First-principles data

LDA gives a bilayer of GaSe-type GaInS2 (S-In-Ga-S from the bottom) on HfSe2 sliding from AbC AccA to AbC BaaB stacking (stacking order: bottom → top, anions: uppercase, in-plane lattices: strained to match) (remark: not checked against measurements; the LDA lacks long-range dispersion) an interlayer binding energy (in AbC AccA stacking) of 11.28 meV/Å². rev-vdW-DF2 predicts that a heterobilayer with GaS on top of polar CuInP₂S₆ (√3×√3 overlayer rotated by 30° on a 1×1 polar layer strained to match it, the polar layer's out-of-plane polarization pointing into GaS, which sits on the side holding the Cu) (remark: not checked against measurements; this method probably binds layers somewhat too strongly) has an interlayer binding energy of 17.24 meV/Å². r²SCAN+rVV10 gives a bilayer of GaSe-type GaInSe2 (Se-In-Ga-Se from the bottom) on ZrSe2 sliding from AbC AccA to AbC BaaB stacking (stacking order: bottom → top, anions: uppercase, in-plane lattices: strained to match) (remark: not checked against measurements) an interlayer binding energy (in AbC AccA stacking) of 16.27 meV/Å², a sliding barrier (out of AbC AccA stacking) of 21.59 meV per unit cell, a sliding barrier per area (out of AbC AccA stacking) of 1.698 meV/Å² and a sliding barrier (out of AbC BaaB stacking) of 6.96 meV per unit cell. rev-vdW-DF2 gives monolayer H-MoTe2 on a polar monolayer of CuGaP2Se6 (√3×√3 on 1×1 cells, rotated by 30°, the polar layer strained to fit, the polar layer's dipole towards H-MoTe2, which lies on its side with the Cu) (remark: not checked against measurements; the polarity is only the starting one, as the polar layer doesn't keep both; sensitive to the choice of valence shells) an interlayer binding energy of 22.13 meV/Å² and an interlayer spacing between the facing atomic planes of 3.330 Å. optB86b-vdW gives a bilayer of HfSSe (Se-Hf-S from the bottom) on GaSe sliding from AbbA BcA to AbbA CaB stacking (sites lettered from the bottom, anions in capitals, strained to a common lattice) (remark: not checked against measurements; sensitive to the choice of valence shells) an interlayer binding energy (in AbbA BcA stacking) of 20.36 meV/Å², a sliding barrier (out of AbbA BcA stacking) of 19.93 meV per unit cell, a sliding barrier per area (out of AbbA BcA stacking) of 1.662 meV/Å², a sliding barrier (out of AbbA CaB stacking) of 8.20 meV per unit cell and a peak interlayer shear stress (out of AbbA BcA stacking) of 346 MPa. LDA predicts that a PtSSe (S-Pt-Se from the bottom) on PtSe₂ bilayer as its top layer slides from the AbC AcB into the AbC BaC stacking (stacking order: bottom → top, anions: uppercase, in-plane lattices: strained to match) (remark: not checked against measurements; the LDA lacks long-range dispersion) has an interlayer binding energy (in AbC BaC stacking) of 17.93 meV/Å². LDA gives an antiparallel bilayer of CdI2-type ZnBr2 on SnS2 sliding from AbC AcB to AbC BaC stacking (stacking order: bottom → top, anions: uppercase, in-plane lattices: strained to match) (remark: not checked against measurements; the LDA lacks long-range dispersion) an interlayer binding energy (in AbC AcB stacking) of 8.72 meV/Å². rev-vdW-DF2 gives a bilayer of GaSe-type GaInS2 (S-In-Ga-S from the bottom) on GaSe-type GaInS2 (S-Ga-In-S from the bottom) sliding from AbbA BccB to AbbA CaaC stacking (anion positions in capital letters, lowest atomic plane first) (remark: not checked against measurements; this method probably binds layers somewhat too strongly) an interlayer binding energy of 16.03 meV/Å², a sliding barrier of 15.02 meV per unit cell and a sliding barrier per area of 1.244 meV/Å². rev-vdW-DF2 predicts that the GaSe-type In₂SSe bilayer (upper layer S-In-In-Se, lower layer Se-In-In-S, from the bottom) sliding from AbbA BccB to AbbA CaaC stacking (anion positions in capital letters, lowest atomic plane first) (remark: not checked against measurements; sensitive to the choice of valence shells) has an interlayer binding energy of 15.87 meV/Å², a sliding barrier of 22.95 meV per unit cell, a sliding barrier per area of 1.692 meV/Å² and a peak interlayer shear stress of 375 MPa. optB86b-vdW gives a 3-layer stack of H-MoTe2 in AbA BaB AbA stacking (sites lettered from the bottom, anions in capitals) (remark: not checked against measurements; sensitive to the choice of valence shells) an interlayer binding energy (per interface) of 26.09 meV/Å². LDA predicts that an antiparallel heterostructure with MgCl₂ as the upper layer and GaS as the lower layer, going from AbbA BaC to AbbA CbA stacking by sliding (stacking order: bottom → top, anions: uppercase, in-plane lattices: strained to match) (remark: not checked against measurements; the LDA lacks long-range dispersion) has an interlayer binding energy (in AbbA BaC stacking) of 7.23 meV/Å². optB86b-vdW gives the 2D heterojunction of monolayer SnS₂ and polar α-In₂Se₃-structured monolayer Al₂Se₃ (1×1 on 1×1, polar layer lattice-matched by strain and polarized toward SnS₂, contact on its tetrahedral side) (remark: not checked against measurements; rough, as the gap is nearly or fully closed; sensitive to the choice of valence shells) an interlayer binding energy of 21.33 meV/Å² and an interlayer spacing between the facing atomic planes of 3.110 Å. optB86b-vdW predicts that a bilayer of SnSSe (S-Sn-Se from the bottom) on GaSe sliding from AbbA BaC to AbbA CbA stacking (stacking order: bottom → top, anions: uppercase, in-plane lattices: strained to match) (remark: not checked against measurements; sensitive to the choice of valence shells) has an interlayer binding energy (in AbbA CbA stacking) of 19.90 meV/Å², a sliding barrier (out of AbbA CbA stacking) of 23.18 meV per unit cell, a sliding barrier per area (out of AbbA CbA stacking) of 1.891 meV/Å², a sliding barrier (out of AbbA BaC stacking) of 13.90 meV per unit cell and a peak interlayer shear stress (out of AbbA CbA stacking) of 416 MPa. optB86b-vdW predicts that a bilayer of GaSe-type Ga2SeTe (Te-Ga-Ga-Se from the bottom) on ZrSe2 sliding from AbC AbbA to AbC BccB stacking (stacking order: bottom → top, anions: uppercase, in-plane lattices: strained to match) (remark: not checked against measurements; rough, as the gap is nearly or fully closed; sensitive to the choice of valence shells) has an interlayer binding energy (in AbC AbbA stacking) of 21.68 meV/Å², a sliding barrier (out of AbC AbbA stacking) of 26.14 meV per unit cell, a sliding barrier per area (out of AbC AbbA stacking) of 2.038 meV/Å², a sliding barrier (out of AbC BccB stacking) of 8.42 meV per unit cell and a peak interlayer shear stress (out of AbC AbbA stacking) of 404 MPa. optB86b-vdW predicts that the 2D heterojunction of monolayer PtSe₂ and polar α-In₂Se₃-structured monolayer Ga₂Se₃ (1×1 on 1×1, polar layer lattice-matched by strain and polarized toward PtSe₂, contact on its tetrahedral side) (remark: not checked against measurements; sensitive to the choice of valence shells) has an interlayer binding energy of 20.93 meV/Å² and an interlayer spacing between the facing atomic planes of 3.030 Å. optB86b-vdW gives a parallel bilayer of MgBr2 on GaSe sliding from AbbA BcA to AbbA CaB stacking (sites lettered from the bottom, anions in capitals, strained to a common lattice) (remark: not checked against measurements; sensitive to the choice of valence shells) an interlayer binding energy (in AbbA BcA stacking) of 16.94 meV/Å², a sliding barrier (out of AbbA BcA stacking) of 12.23 meV per unit cell, a sliding barrier per area (out of AbbA BcA stacking) of 0.983 meV/Å², a sliding barrier (out of AbbA CaB stacking) of 11.79 meV per unit cell and a peak interlayer shear stress (out of AbbA BcA stacking) of 221 MPa.